First-principles data

freestanding (-111)-oriented monoclinic HfO2 (P21/c) thin film with a thickness of 6 cation layers, clean surfaces, 2 Gd substituting for Hf and 1 O vacancy per 44 Å² cell, dopants in the subsurface (second) cation layer
functional: PBEsol on r²SCAN+rVV10 geometries
remark: the same calculation in r2SCAN+rVV10 missed its lab check; includes a move of the O vacancy to the surface
segregation energy referenced to dopants in the middle of the film (negative when segregation is favored): -0.490 eV per Gd